r2SCAN+rVV10 gives YF3 in Cmcm a shear modulus G of 55 GPa and a modulus of elasticity of 144 GPa.
r2SCANh gives monoclinic CrWO4 in C2/m, No. 12 a volume of 10.4 Å³/atom.
PET-OMat, harmonic, on a structure that the potential relaxed and DFT didn't gives orthorhombic LiGdHfO4 in Pnma, No. 62 a lowest zone-center optical phonon frequency (MLIP, imaginary shown as negative) of 56 cm^-1, a highest Γ-point phonon frequency without LO-TO splitting (machine-learning potential) of 669 cm^-1, a lowest cell-doubling zone-boundary phonon frequency (MLIP, imaginary modes shown as negative) of 42 cm^-1, a frequency of the most unstable phonon mode with a machine-learned interatomic potential (negative, or 0 if all modes are stable) of 0 cm^-1, a MLIP maximum phonon frequency of 708 cm^-1 and a mean phonon frequency ⟨ω⟩ (MLIP) of 333 cm^-1.
r2SCAN+rVV10 gives monoclinic MoNi3As3 in C2/m, No. 12 a formation energy per atom of -0.27 eV per atom.
r2SCAN+U+rVV10 predicts that AuVCl6 in P-1 has an interchain E_b of 198 meV/Å.
r2SCAN meta-GGA predicts that cubic ordered MnNiSb0.5As0.5 in F-43m, No. 216 has a shear modulus G of 50 GPa and a modulus of elasticity of 132 GPa.
r2SCAN meta-GGA predicts that α-SrCr2O4 has a mass density of 4.86 g/cm3, an energy relative to competing phases of -59 meV atom⁻¹ and an atomization energy per atom of 5.56 eV per atom.
r2SCAN meta-GGA gives Fe7CuAl14 in P4/mmm a formation energy per atom of -0.25 eV per atom.
r2SCAN meta-GGA predicts that orthorhombic TiB4 in Immm, No. 71 has a volume of 8.6 Å³/atom.
r2SCAN meta-GGA predicts that orthorhombic Ca3Lu2CrFe4C10 in Amm2, No. 38 has a bulk modulus of 123 GPa.
HSE06 hybrid DFT predicts that monoclinic Li2FeO3 in C2/m, No. 12 has a formation energy per atom of -1.76 eV per atom.
r2SCAN meta-GGA gives tetragonal Pt5Si2 in I4/m, No. 87 a volume of 15.8 Å³/atom.